Calculated properties

r-BN, 2D slab, 4 layers
functional: hybrid DFT (HSE06)
remark: doubtful
electron affinity (EA): 0.9 eV
experimental value: BN (cubic, F-43m): electron affinity -0.3 eV

beta-GaSe (#194), Bi dopant on a Se site (Bi$_{Se}$), under -0.8% of biaxial strain in the (0001) plane, 6.25% Bi
functional: PBE+D3(BJ)
remark: doubtful: the moment doesn't fit the electron count, so bands are partly filled on this k-mesh
total spin moment per cell: 0.556 Bohr magnetons
largest atomic spin magnetic moment: 0.118 Bohr magnetons

GaAl2 (Immm)
functional: rev-vdW-DF2
remark: doubtful: it includes the strain energy of another functional's geometry
ΔE$_{f}$: 0.0 eV atom⁻¹

(001) orthorhombic ZrPtSi surface (#62), 3.8 Å film
functional: DFT-PBE
work function Φ: 3.6 eV

monoclinic Ti$_{5}$NiBPbSi (#6)
functional: DFT (LDA)
ΔE$_{f}$: -0.5 eV atom⁻¹

monoclinic Be$_{6}$TeSe$_{5}$ (#8)
functional: PET-OMat-S (machine-learned potential)
Voigt–Reuss–Hill shear modulus: 50.40 GPa
E$_{VRH}$: 121.8 GPa
maximum zone-centre phonon frequency ω$_{max}$ of the modelled cell: 549.5 cm-1
enthalpy of mixing ΔH$_{mix}$ from the F$\bar{4}$3m end members BeSe and BeTe: 18.46 meV per atom
ν (Hill average): 0.208
aggregate compressional wave velocity V$_{P}$: 5.586 km/s

NaBiS2 (R-3m), (11-20) surface, 6.0 Å film
functional: DFT (LDA)
surface energy σ: 0.8 J m⁻²

(010) orthorhombic WTa surface (#65), 13.7 Å film
functional: DFT-PBE
work function Φ: 4.8 eV